DFT results

Formula, Case, Functional, Remark, Result
a-HfO₂ (6.7 OH/nm²), "reaction O-[C6H11]* + MoO2Cl2 → O-MoOCl2(O[C6H11])* at a full inhibitor layer of 3-hexyne (bound by hexyne + H* → C6H11*; 2.5 per nm²), less one molecule per cell,, 1.19 nm² cell, gas at 10 Pa", transition-state theory on HSE06-D3(BJ)//r²SCAN+rVV10, "not checked against measurements; from a constrained structure, not a true saddle; one patch of a glass that a learned potential made; the product can fall back, so it assumes a further step that takes 1 s; with estimated vibrations", "common logarithm of the net per-site reaction rate in s⁻¹ at 250 °C, competition from other reactions ignored -8.7; common logarithm of the net per-site reaction rate in s⁻¹ at 400 °C, competition from other reactions ignored -8.8; common logarithm of the net per-site reaction rate in s⁻¹ at 550 °C, competition from other reactions ignored -9.7"
bare TiN(100) slab, "reaction [C2HN3]H* + RuO4 → [C2HN3]ORuO2(OH)* at a full inhibitor layer of 1,2,4-triazole (bound by triazole → C2H2N3* + ½ H2; 5.6 per nm²), 1.78 nm² cell, gas at 10 Pa", transition-state theory on optB88-vdW//r²SCAN+rVV10, not checked against measurements; with estimated vibrations, "common logarithm of the net per-site reaction rate in s⁻¹ at 250 °C, competition from other reactions ignored -10.8; common logarithm of the net per-site reaction rate in s⁻¹ at 350 °C, competition from other reactions ignored -9.1"